| Crystal | Space group | Case | Theory | min. optical phonon freq. at Γ (imag. as negative) [cm^-1] |
|---|---|---|---|---|
| PbSi7C2Ge6 | Imm2 | under uniaxial strain of +0.8% in the [001] direction | PBEsol | 18.76 |
| YNi4Ge | Cmmm | - | MACE-MPA-0 (machine-learned potential) | 94.95 |